First-principles data

Q: What does DFT-r2SCAN give for SrPdZnSi$_2$ in No. 119?
A: The Pd 4d orbital occupancy per atom is 9.4, the normalized first moment of the occupied Pd 4d projected density of states about E$_F$ is -3.48 eV, the Zn 3d orbital occupancy per atom is 9.9, the normalized first moment of the occupied Zn 3d projected density of states about E$_F$ is -7.60 eV, the Si 3p orbital occupancy per atom is 3.5 and the normalized first moment of the occupied Si 3p projected density of states about E$_F$ is -2.96 eV.

Task: estimate the DFT-r2SCAN result for La2Au3InGe4 in P-4m2.
Answer: In 5s orbital occupancy per atom 1.1, normalized first moment of the occupied In 5s projected density of states about E$_F$ -6.60 eV, In 5p orbital occupancy per atom 2.0, normalized first moment of the occupied In 5p projected density of states about E$_F$ -4.80 eV, Ge 4s orbital occupancy per atom 1.5 and normalized first moment of the occupied Ge 4s projected density of states about E$_F$ -8.96 eV

Task: estimate the DFT-r2SCAN result for Sr$_3$Au$_4$Sn$_7$ in No. 12.
Answer: Au 5d orbital occupancy per atom 9.7, normalized first moment of the occupied Au 5d projected density of states about E$_F$ -5.01 eV, Sn 5s orbital occupancy per atom 1.7, normalized first moment of the occupied Sn 5s projected density of states about E$_F$ -7.14 eV, Sn 5p orbital occupancy per atom 2.9 and normalized first moment of the occupied Sn 5p projected density of states about E$_F$ -2.94 eV

Q: What does r2SCAN+rVV10 give for CsBiSnSe$_4$ in No. 11?
A: The Cs 5p orbital occupancy per atom is 6.0, the centre of gravity of the occupied Cs 5p states with respect to the top of the valence band is -8.04 eV, the Bi 6s orbital occupancy per atom is 2.0, the centre of gravity of the occupied Bi 6s states with respect to the top of the valence band is -10.09 eV, the Bi 6p orbital occupancy per atom is 2.2 and the Sn 5s orbital occupancy per atom is 1.2.

Task: estimate the DFT-r2SCAN result for Sc$_4$Ni$_2$ZnGa in No. 166.
Answer: Ga 4s orbital occupancy per atom 1.3, normalized first moment of the occupied Ga 4s projected density of states about E$_F$ -6.79 eV, Ga 4p orbital occupancy per atom 2.9 and normalized first moment of the occupied Ga 4p projected density of states about E$_F$ -2.40 eV

Q: What does DFT-r2SCAN give for Cr$_2$IrAl$_2$B$_2$ in No. 65?
A: The Cr 3d orbital occupancy per atom is 5.3, the normalized first moment of the occupied Cr 3d projected density of states about E$_F$ is -2.41 eV, the Ir 5d orbital occupancy per atom is 8.2, the normalized first moment of the occupied Ir 5d projected density of states about E$_F$ is -3.87 eV, the Al 3p orbital occupancy per atom is 2.1 and the normalized first moment of the occupied Al 3p projected density of states about E$_F$ is -4.97 eV.

Q: What does DFT-r2SCAN give for La$_2$PdAl$_{10}$ in No. 139?
A: The La 5d orbital occupancy per atom is 2.2, the normalized first moment of the occupied La 5d projected density of states about E$_F$ is -2.66 eV, the La 4f orbital occupancy per atom is 0.2, the normalized first moment of the occupied La 4f projected density of states about E$_F$ is -1.45 eV, the Pd 4d orbital occupancy per atom is 9.3 and the normalized first moment of the occupied Pd 4d projected density of states about E$_F$ is -4.64 eV.

Q: What does r2SCAN+rVV10 give for C$_6$H$_{12}$N$_2$O$_8$S$_2$ in No. 2?
A: The N 2p orbital occupancy per atom is 3.9, the centre of gravity of the occupied N 2p states with respect to the top of the valence band is -7.32 eV, the S 3p orbital occupancy per atom is 1.3 and the centre of gravity of the occupied S 3p states with respect to the top of the valence band is -6.46 eV.

Q: What does r2SCAN+rVV10 give for La$_3$SnO in No. 12?
A: The Sn 5p orbital occupancy per atom is 3.0, the normalized first moment of the occupied Sn 5p projected density of states about E$_F$ is -1.68 eV, the O 2p orbital occupancy per atom is 4.7 and the normalized first moment of the occupied O 2p projected density of states about E$_F$ is -5.33 eV.

Task: estimate the DFT-r2SCAN result for Li$_6$UO$_6$ in No. 166.
Answer: U 6d orbital occupancy per atom 1.8, centre of gravity of the occupied U 6d states with respect to the top of the valence band -3.05 eV, U 5f orbital occupancy per atom 2.5, centre of gravity of the occupied U 5f states with respect to the top of the valence band -1.68 eV, O 2p orbital occupancy per atom 5.0 and centre of gravity of the occupied O 2p states with respect to the top of the valence band -1.80 eV

Task: estimate the DFT-r2SCAN result for Ag$_2$Au$_4$In in No. 139.
Answer: Ag 4d orbital occupancy per atom 9.9, normalized first moment of the occupied Ag 4d projected density of states about E$_F$ -4.65 eV, Au 5d orbital occupancy per atom 9.8, normalized first moment of the occupied Au 5d projected density of states about E$_F$ -4.28 eV, In 5s orbital occupancy per atom 1.6 and normalized first moment of the occupied In 5s projected density of states about E$_F$ -4.89 eV

Task: estimate the DFT-r2SCAN result for BiNiIO$_6$ in No. 163.
Answer: Bi 6s orbital occupancy per atom 1.9, centre of gravity of the occupied Bi 6s states with respect to the top of the valence band -8.76 eV, Bi 6p orbital occupancy per atom 1.1, centre of gravity of the occupied Bi 6p states with respect to the top of the valence band -5.00 eV, Ni 3d orbital occupancy per atom 8.2 and centre of gravity of the occupied Ni 3d states with respect to the top of the valence band -1.57 eV

Task: estimate the r2SCAN+U+rVV10 result for NaW$_2$O$_2$Br$_6$ in No. 44.
Answer: W 5d orbital occupancy per atom 3.8, normalized first moment of the occupied W 5d projected density of states about E$_F$ -4.57 eV, O 2p orbital occupancy per atom 4.8, normalized first moment of the occupied O 2p projected density of states about E$_F$ -5.48 eV, Br 4p orbital occupancy per atom 5.3 and normalized first moment of the occupied Br 4p projected density of states about E$_F$ -3.26 eV

Q: What does DFT-r2SCAN give for ZrRh2Pt8 in C2/m?
A: The Zr 4d orbital occupancy per atom is 2.9, the normalized first moment of the occupied Zr 4d projected density of states about E$_F$ is -3.70 eV, the Rh 4d orbital occupancy per atom is 8.2, the normalized first moment of the occupied Rh 4d projected density of states about E$_F$ is -2.60 eV, the Pt 5d orbital occupancy per atom is 8.9 and the normalized first moment of the occupied Pt 5d projected density of states about E$_F$ is -3.52 eV.

Task: estimate the DFT-r2SCAN result for LaPdIn5 in P4/mmm.
Answer: In 5s orbital occupancy per atom 1.1, normalized first moment of the occupied In 5s projected density of states about E$_F$ -5.55 eV, In 5p orbital occupancy per atom 1.8 and normalized first moment of the occupied In 5p projected density of states about E$_F$ -3.04 eV

Task: estimate the DFT-r2SCAN result for HfSnGe$_2$O$_7$ in No. 5.
Answer: Hf 5d orbital occupancy per atom 1.7, centre of gravity of the occupied Hf 5d states with respect to the top of the valence band -4.65 eV, Sn 5s orbital occupancy per atom 1.8, centre of gravity of the occupied Sn 5s states with respect to the top of the valence band -3.44 eV, Sn 5p orbital occupancy per atom 0.9 and centre of gravity of the occupied Sn 5p states with respect to the top of the valence band -4.11 eV